DFT results

rock-salt scandium monoselenide (space group #225) by SG4 -> density of states within about 0.4 eV of the Fermi level 0.606 states/eV per atom
VRh6Ga (space group P4/mmm) by r²SCAN -> density of states within about 0.4 eV of the Fermi level 0.827 states/eV per atom
Mg6Y2Zr (space group P6/mmm), neutral H interstitial, 27-atom cell by PBEsol -> density of states within about 0.4 eV of the Fermi level 0.795 states/eV per atom
TaWV$_{2}$S$_{8}$ (space group #187) by LDA -> density of states within about 0.4 eV of the Fermi level 0.515 states/eV per atom, spin polarisation near the Fermi level -5.42 %, largest spin moment on one atom 0.501 μB
W$_{3}$MoO$_{8}$ (space group #8) by r²SCAN -> density of states within about 0.4 eV of the Fermi level 0.184 states/eV per atom
U$_{2}$AsN$_{2}$ (space group #164), neutral U monovacancy, 30-site supercell by PBEsol -> density of states within about 0.4 eV of the Fermi level 1.516 states/eV per atom, spin polarisation near the Fermi level 50.49 %, net spin moment of the cell 10.96 μB, largest spin moment on one atom 1.019 μB
A15 Nb$_{3}$Pt, Al atom occupying a Pt lattice site, sublattice concentration 1/8 by PBEsol -> density of states within about 0.4 eV of the Fermi level 0.984 states/eV per atom
Zr$_{2}$Si (dizirconium silicide) (space group #140) by LDA -> density of states within about 0.4 eV of the Fermi level 0.599 states/eV per atom